Simulation summary

Within PBEsol, HgBa2CuO4 [#123] is found to have a unit-cell parameter a of 3.865 Å and a c-axis lattice parameter of 9.574 Å. Experiment gives HgBa2CuO4 (P4/mmm) a = 3.883 Å (Hg-1201).
Within PBE, Ti5CN4 [Immm] is found to have a unit-cell parameter a of 3.014 Å, a cell parameter along the b axis of 4.259 Å, a c-axis lattice parameter of 15.09 Å, a D_calc of 5.269 g cm⁻³, a ⟨dNN⟩ of 2.124 Å and a closest atom–atom distance of 2.123 Å.